[DFT-PBEsol] monoclinic Sc5N4 (C2/m, no. 12): volume per atom = 13 Å³ per atom